Calculated properties

Q: What does r²SCAN + spin-orbit coupling give for triclinic ZnGa2Te2S2 [P1]?
A: The intrinsic thermopower along the most conductive direction at 900 K is -307 uV/K, the intrinsic Seebeck coefficient along the second most conductive axis at 900 K is -732 uV/K and the undoped Seebeck coefficient along the third-best conducting direction at 900 K is -924 uV/K.

Q: What does r²SCAN + spin-orbit coupling give for rhombohedral Bi2Sn3Se6 [R-3m] (remark: The undoped crystal's own electrons and holes change the coefficient by 10 μV/K or more up to 10¹⁹ per cm³ at 300 K, up to 10²⁰ at 600 K and up to 10²⁰ at 900 K, and the second set's often at heavier doping and lower temperature too. Those values hang on the overlap, and on giving electrons and holes the same relaxation time. r2SCAN can close a real gap. HSE06 gives these bands a gap of 0.06 eV)?
A: The thermoelectric power of the undoped crystal parallel to the a axis at 300 K is 62 uV/K, the thermoelectric power of the undoped crystal parallel to the a axis at 600 K is 68 uV/K and the thermoelectric power of the undoped crystal parallel to the a axis at 900 K is 59 uV/K.

Task: estimate the r²SCAN + spin-orbit coupling result for CuAu-ordered CuInS2 [P-4m2] (remark: The undoped crystal's own electrons and holes change the coefficient by 10 μV/K or more up to 10¹⁹ per cm³ at 600 K and up to 10²⁰ at 900 K, and the second set's often at heavier doping and lower temperature too. Those values, of which some even have their sign reversed, hang on the gap, and on giving electrons and holes the same relaxation time. r2SCAN usually makes a gap too narrow. HSE06 gives these bands a gap of 1.12 eV).
Answer: thermoelectric power of the undoped crystal parallel to the a axis at 300 K -381 uV/K, thermoelectric power of the undoped crystal parallel to the a axis at 600 K -171 uV/K, thermoelectric power of the undoped crystal parallel to the a axis at 900 K -107 uV/K, undoped thermopower at 300 K with ∇T along c -423 uV/K, undoped thermopower at 600 K with ∇T along c -202 uV/K and undoped thermopower at 900 K with ∇T along c -140 uV/K

Task: estimate the HSE06 + spin-orbit coupling result for double half-Heusler Ti2Ni2InSb.
Answer: thermopower S (undoped, T = 300 K) -374 uV/K, thermopower S (undoped, T = 600 K) -203 uV/K and thermopower S (undoped, T = 900 K) -161 uV/K

Task: estimate the r²SCAN + spin-orbit coupling result for rhombohedral Ag3SF [R3] (remark: The undoped crystal's own electrons and holes change the coefficient by 10 μV/K or more up to 10¹⁸ per cm³ at 600 K and up to 10¹⁹ at 900 K, and the second set's often at heavier doping and lower temperature too. Those values, of which some even have their sign reversed, hang on the gap, and on giving electrons and holes the same relaxation time. r2SCAN usually makes a gap too narrow. HSE06 gives these bands a gap of 1.43 eV).
Answer: thermopower S (undoped, T = 600 K) -327 uV/K and thermopower S (undoped, T = 900 K) -224 uV/K

Q: What does r²SCAN + spin-orbit coupling give for kesterite-type Cu2ZnGeS4 (remark: The undoped crystal's own electrons and holes change the coefficient by 10 μV/K or more up to 10¹⁸ per cm³ at 900 K, and the second set's often at heavier doping and lower temperature too. Those values hang on the gap, and on giving electrons and holes the same relaxation time. r2SCAN usually makes a gap too narrow. HSE06 gives these bands a gap of 1.91 eV)?
A: The thermoelectric power of the undoped crystal parallel to the a axis at 600 K is -526 uV/K, the thermoelectric power of the undoped crystal parallel to the a axis at 900 K is -329 uV/K, the undoped thermopower at 600 K with ∇T along c is -439 uV/K and the undoped thermopower at 900 K with ∇T along c is -199 uV/K.

Task: estimate the HSE06 + spin-orbit coupling result for chalcopyrite AgGaSe2 [I-42d].
Answer: thermoelectric power of the undoped crystal parallel to the a axis at 900 K -570 uV/K and undoped thermopower at 900 K with ∇T along c -569 uV/K

Q: What does r²SCAN + spin-orbit coupling give for monoclinic Bi3AsSe3 [P21/m] (remark: The undoped crystal's own electrons and holes change the coefficient by 10 μV/K or more up to 10¹⁹ per cm³ at 300 K, up to 10²⁰ at 600 K and up to 10²⁰ at 900 K, and the second set's often at heavier doping and lower temperature too. Those values, of which some even have their sign reversed, hang on the gap, and on giving electrons and holes the same relaxation time. r2SCAN usually makes a gap too narrow. HSE06 gives these bands a gap of 0.04 eV)?
A: The undoped Seebeck coefficient along the third-best conducting direction at 300 K is -126 uV/K, the undoped Seebeck coefficient along the third-best conducting direction at 600 K is 84 uV/K and the undoped Seebeck coefficient along the third-best conducting direction at 900 K is 77 uV/K.